r²SCAN on r²SCAN+rVV10 geometries predicts that the reaction Si-CH3 + HCl → Si-Cl + CH4 of one molecule with one Si-CH3 bond in a-SiCN:H (39 at.% H, Si36N22C28H54) (at one 1.87 Å bond picked for a low transition state and for a low product, with the attacked Si bonded to 2 N and 2 C, and the leaving C to 3 H and 1 Si at angles of 110°, 111° and 113° to the bond) (remark: not checked against measurements; the glass is a bond-switching model) has an E(pre-reaction complex) − E(empty glass) − E(free molecule) of 0.36 eV. rev-vdW-DF2 on r²SCAN+rVV10 geometries gives the reaction Si-O + H2O → Si-OH + H-O of one molecule with one Si-O bond in organosilicate glass (SiCOH) with CH3/Si = 2/3 (Si27C18O45H54 model) (at one 1.63 Å bond picked as typical, with the attacked Si bonded to 3 O and 1 C, and the leaving O to 2 Si at an angle of 145° to the bond) (remark: not checked against measurements; the glass is a bond-switching model) an E(pre-reaction complex) − E(empty glass) − E(free molecule) of -0.41 eV.